LAK on r2SCAN geometries predicts that an O atom (bonded to 1 Ga and 2 Zn; 3.33 Å from the defect) at an O vacancy holding one H (charge +1; as H on metal; the missing O was bonded to 2 In and 1 Ga; nearest metals Ga at 1.8 Å, In at 2.0 Å, In at 2.4 Å, Zn at 3.2 Å and Zn at 3.3 Å) in melt-quenched amorphous InGaZnO4 (quench rate 3 K/ps) (remark: such values missed their lab check; a learned potential made the glass) has a C_Q(¹⁷O) of 3.41 MHz.